{"formula": "Pd6Pt2Al", "sg": "C2/m", "xc": "r2SCAN", "CIE L*": 85, "CIE 1976 a* coordinate": 1, "CIELAB b*": 3, "chroma (C*_ab)": 3}
{"formula": "Sr-Mg-Ir-Ga compound Sr2MgIrGa2", "sg": "Ibam, no. 72", "xc": "r2SCAN", "CIE L*": 77, "CIE 1976 a* coordinate": -2, "CIELAB b*": 4, "chroma (C*_ab)": 5}
{"formula": "rock-salt cadmium telluride", "xc": "r2SCAN+rVV10", "CIE L*": 70, "CIE 1976 a* coordinate": 0.00, "CIELAB b*": -5, "chroma (C*_ab)": 5}
{"formula": "La-Ni-Cu-Ga compound LaNi4CuGa2", "sg": "R-3m, no. 166", "xc": "r2SCAN", "CIE L*": 83, "CIE 1976 a* coordinate": -2, "CIELAB b*": 8, "chroma (C*_ab)": 9}